DFT results

PBE predicts that NbMoO4 (Cmmm, orthorhombic) has a ΔEf of -2.16 eV atom⁻¹.

r2SCAN+rVV10 gives MgGe2SnO5 (P3m1) (remark: doubtful: it includes the strain energy of another functional's geometry) a ΔEf of -1.53 eV atom⁻¹.

PBE predicts that V3BiSb (R-3m) has a ΔEf of -0.01 eV atom⁻¹.

PBE+U predicts that PdFe3F8 (P1) has a ΔEf of -2.26 eV atom⁻¹.

PBE predicts that In3Ge (Fm-3m, cubic) has a ΔEf of 0.10 eV atom⁻¹.

PBE predicts that MnAl (Pm-3m, cubic) (remark: not the ground state) has a ΔEf of -0.11 eV atom⁻¹. In experiments on MnAl (phase not stated), the formation enthalpy is -43.4 kJ/mol.

MACE-MPA-0 (machine-learned potential) gives HfSi (Cmmm) a ΔEf of -0.44 eV atom⁻¹. Experiment gives HfSi (Pnma) a formation enthalpy of -34 kcal/mol (298 K, listed as formation energy).

PBE predicts that MgRuP2 (R3m, rhombohedral) has a ΔEf of -0.11 eV atom⁻¹.